Computed values

gaseous trimethoxo(pentamethylcyclopentadienyl)titanium (Ti(C5Me5)(OMe)3), Ti atom (bonded to 3 O and 5 C), one molecule in free space
functional: RPBE ΔSCF on r2SCAN+rVV10 geometries
remark: less sure for a transition metal in a compound
core-level Ti 2p3/2 binding-energy shift (relative to Ti bonded to 4 Cl in gaseous TiCl4): -3.33 eV

low-density amorphous InGaZnO<sub>4</sub> (5.24 g/cm³), Ga atom (bonded to 4 O at 1.83 to 1.93 Å), sample 8, generated by quenching, no defect introduced
functional: HSE06 on r2SCAN geometries
remark: such values missed their lab check; a learned potential made the glass
quadrupole coupling C_Q of ⁷¹Ga: -11.6 MHz

zinc-blende BAs, interstitial Cu, defects of charge +1 at 1×10²⁰ cm⁻³, 300 K, single-mode relaxation time approximation, no scattering by free electrons or holes
functional: PBEsol (partly with r2SCAN force constants) + T-matrix and Boltzmann transport
remark: the same calculation in r2SCAN missed its lab check on dopants that give free carriers
phonon frequency (below which 50% of the heat is carried): 3.7 THz
phonon mean free path (below which 50% of the heat is carried): 250 nm

organosilicate glass (SiCOH) with one methyl group to each Si (modelled as Si22C22O33H66), one CO2 molecule, at one cell's bottleneck, centred 0.97 Å from the nearest atom of the undisturbed glass, closest contact O to H 2.51 Å, at the transition state
functional: r2SCAN+rVV10
remark: the glass is a bond-switching model; a lower path may be missing
Bader charge of the molecule: -0.04 e
longest bond length in the molecule: 1.171 Å
largest displacement of an atom of the glass: 2.24 Å
strain energy of the glass: 0.29 eV

an extra Cu atom in hydrogenated amorphous silicon nitride (SiN:H) with 20% H, charge +2, Fermi level at mid-gap, mean over cells' lowest sites
functional: PBEsol on r2SCAN geometries
remark: not checked against measurements; the glass is a bond-switching model; the glass settled further in some cells; the guest binds to a flaw of the glass in some cells
solution energy (against bulk Cu): 3.56 eV
solution energy (against a free Cu atom): -0.52 eV

gas-phase reaction Rh(MeCp)(cod) + H2 → RhH(cod) + MeCpH, cod: 1,5-cyclooctadiene
functional: transition-state theory on r2SCAN-D4//PBE0-D3(BJ)
remark: not checked against measurements; the saddle lies below the separated products; oxidative addition wasn't searched
log10 of the rate per molecule in s⁻¹ under 100 Pa of the co-reactant (200 °C): -12.0
log10 of the rate per molecule in s⁻¹ under 100 Pa of the co-reactant (300 °C): -8.2
log10 of the rate per molecule in s⁻¹ under 100 Pa of the co-reactant (400 °C): -6.4

polar Pca2₁ HfO<sub>2</sub> with cation-site fractions of 6.25% Ba and 6.25% Mo, at zero stress, single quasirandom Hf<sub>28</sub>Ba<sub>2</sub>Mo<sub>2</sub>O<sub>64</sub> supercell without domain walls, tensor axes: 1 long axis, 3 along P (P = 0 in fluorite)
functional: r2SCAN+rVV10
remark: not checked against measurements
elastic constant C44: 81 GPa
elastic constant C55: 69 GPa
elastic constant C66: 104 GPa

α-cristobalite SiO<sub>2</sub>(101) slab terminated by 4.9 single Si–OH groups per nm² of surface, etch step (*O)3Si(SH) + HCl(g) → (*O)3SiCl + H2S(g) (HCl replacing SH), 1.63 nm² surface cell
functional: rev-vdW-DF2//r2SCAN+rVV10
remark: r2SCAN+rVV10 missed its lab check on barriers; a higher saddle may lie on the way; a lower path may exist; the saddle covers only a later part of the step; the saddle covers only part of the step
reverse barrier (from the adsorbed products): 1.48 eV

loss of one H atom from adsorbed CH<sub>3</sub>CH(CH<sub>3</sub>)CH<sub>3</sub> to the surface, forming CH<sub>3</sub>C(CH<sub>3</sub>)CH<sub>3</sub>* and H*, on Si-terminated WSi<sub>2</sub>(112) in the tetragonal phase
functional: harmonic transition-state theory on RPBE//rev-vdW-DF2
remark: the reactant is unbound in this method, so this means little
log10 of the forward rate constant in s⁻¹ (200 °C): -4.0
log10 of the forward rate constant in s⁻¹ (300 °C): -1.2
log10 of the forward rate constant in s⁻¹ (400 °C): 0.7

isolated F⁰–S⁰ atom pair, state: lowest found, energy reference: free atoms
functional: scalar-relativistic r2SCAN
remark: not checked against measurements
interaction energy (1.4 Å apart): -2.830 eV

amorphous Si<sub>3</sub>N<sub>4</sub> surface with 4.3 NH<sub>2</sub> nm⁻² and 4.3 NH nm⁻², reaction N-H* + Ru(EtCp)(dmpd) → N-Ru(dmpd)* + EtCpH (Ru(EtCp)(dmpd) = (2,4-dimethylpentadienyl)(ethylcyclopentadienyl)ruthenium) at a full inhibitor layer of acetic acid (bound by AcOH + NH2* → C2H3O2* + NH3; 4.3 per nm²), less one molecule per cell,, lateral cell area 1.16 nm², under 10 Pa of gas
functional: transition-state theory on rev-vdW-DF2//r2SCAN+rVV10
remark: not checked against measurements; a spectator ligand has slipped on or left its metal; its edge-sharing tetrahedra may be unusually reactive; one patch of a glass that a learned potential made; the slab has a lower form; with estimated vibrations
Arrhenius activation energy of the reaction from the adsorbed state (250 °C): 2.96 eV
log10 of the rate constant of the reaction from the adsorbed state in s⁻¹ (250 °C): -16.1
log10 of the reverse rate constant in s⁻¹ (250 °C): 8.6
log10 of the reaction probability per collision (250 °C): -27.3

monoclinic HfO<sub>2</sub>, space group P21/c, with Al on 6.25% and Nb on 6.25% of cation sites, cell and ions relaxed to zero stress, single Hf<sub>28</sub>Al<sub>2</sub>Nb<sub>2</sub>O<sub>64</sub> SQS cell
functional: r2SCAN+rVV10
remark: not checked against measurements
shortest edge of the pseudocubic cell: 5.067 Å
middle edge of the pseudocubic cell: 5.124 Å
longest edge of the pseudocubic cell: 5.272 Å

Mg substituting for Al paired with O substituting for N at the 180° domain wall on (10-10) in wurtzite AlN, zigzag inversion domain wall IDB*, charge 0, defect on sites (0.333, 0.667, 0) and (-0.333, 0.333, 0) of the non-polar prototype cell, one defect in every 93 Å² of wall plane, wall held planar throughout its motion
functional: HSE06 on r2SCAN+rVV10 geometries
remark: not checked against measurements
highest overall climb for the wall to pass the defect (easier direction): 3.279 eV
highest overall climb for the wall to pass the defect (harder direction): 3.313 eV
barrier for the same area of wall without the defect: 3.071 eV

an isolated pair of neutral Li and Tc atoms, lowest electronic state found, relative to the separate atoms
functional: scalar-relativistic Hartree-Fock
remark: not checked against measurements
interaction energy (1.4 Å apart): 7.170 eV
interaction energy (1.5 Å apart): 5.408 eV
interaction energy (1.6 Å apart): 4.120 eV
interaction energy (1.8 Å apart): 2.470 eV
interaction energy (2 Å apart): 1.498 eV
interaction energy (2.2 Å apart): 0.910 eV

pristine Ru(0001), HfCl4 adsorbed on a full inhibitor layer of trimethylamine (bound by NMe3 → C3H8N* + ½ H2; 3.2 per nm²), 1.57 nm² supercell
functional: r2SCAN+rVV10
remark: not checked against measurements; it binds more strongly between the inhibitors
molecular adsorption energy (negative if bound): -0.45 eV

Ca<sub>5</sub>Cu<sub>2</sub>Cd (I4/mcm, No. 140), r2SCAN-relaxed structure
functional: r2SCAN + spin-orbit coupling + Boltzmann transport with a constant mean free path
remark: the same calculation in r2SCAN missed its lab check
apparent carrier density from the size of the mean Hall coefficient at 295 K: 11.5 ×10²² cm⁻³
Hall mobility at 295 K per nm of mean free path: 0.255 cm²/(V s)